DFT results

r²SCAN run on BaFeAsO in P4/nmm (remark: has imaginary modes) finished: maximum imaginary frequency in the phonon spectrum (given as negative) = -29 1/cm, largest phonon frequency in the Brillouin zone = 440 1/cm
r²SCAN run on SrMgF4 (strontium magnesium fluoride) in Cmcm (remark: has imaginary modes) finished: maximum imaginary frequency in the phonon spectrum (given as negative) = -112 1/cm, largest phonon frequency in the Brillouin zone = 653 1/cm, maximum longitudinal phonon frequency at the Gamma point = 653 1/cm
r2SCAN+U run on In2TiF6 in P-3m1 (remark: has imaginary modes) finished: maximum imaginary frequency in the phonon spectrum (given as negative) = -32 1/cm, largest phonon frequency in the Brillouin zone = 626 1/cm, maximum longitudinal phonon frequency at the Gamma point = 626 1/cm
r²SCAN run on BaTa2V2O11 in R-3m (remark: has imaginary modes) finished: maximum imaginary frequency in the phonon spectrum (given as negative) = -36 1/cm, largest phonon frequency in the Brillouin zone = 1057 1/cm, maximum longitudinal phonon frequency at the Gamma point = 1057 1/cm
r²SCAN run on SrAgInF6 in P4_2nm (remark: has imaginary modes) finished: maximum imaginary frequency in the phonon spectrum (given as negative) = -17 1/cm, largest phonon frequency in the Brillouin zone = 515 1/cm
r²SCAN run on Ca3Zr2O7 in Cmcm (remark: has imaginary modes) finished: maximum imaginary frequency in the phonon spectrum (given as negative) = -143 1/cm, largest phonon frequency in the Brillouin zone = 787 1/cm
r²SCAN run on Ba2LaNbO6 in Pn-3 (remark: has imaginary modes) finished: maximum imaginary frequency in the phonon spectrum (given as negative) = -73 1/cm, largest phonon frequency in the Brillouin zone = 776 1/cm
r²SCAN run on Sc6IrTe2 in P-62m (remark: has imaginary modes) finished: maximum imaginary frequency in the phonon spectrum (given as negative) = -72 1/cm, largest phonon frequency in the Brillouin zone = 272 1/cm
r²SCAN run on davemaoite (calcium metasilicate) in Pm-3m (remark: has imaginary modes) finished: maximum imaginary frequency in the phonon spectrum (given as negative) = -99 1/cm, largest phonon frequency in the Brillouin zone = 930 1/cm, maximum longitudinal phonon frequency at the Gamma point = 900 1/cm
r2SCAN+rVV10 run on Cs5NaBi2 in P63/mmc (remark: has imaginary modes) finished: maximum imaginary frequency in the phonon spectrum (given as negative) = -11 1/cm
r²SCAN run on Ba3GeO4 in Pmn2_1 (remark: has imaginary modes) finished: maximum imaginary frequency in the phonon spectrum (given as negative) = -57 1/cm, largest phonon frequency in the Brillouin zone = 669 1/cm, maximum longitudinal phonon frequency at the Gamma point = 661 1/cm
r²SCAN run on PrP3O9·3H2O in P-6 (remark: has imaginary modes) finished: maximum imaginary frequency in the phonon spectrum (given as negative) = -44 1/cm, largest phonon frequency in the Brillouin zone = 3748 1/cm, maximum longitudinal phonon frequency at the Gamma point = 3748 1/cm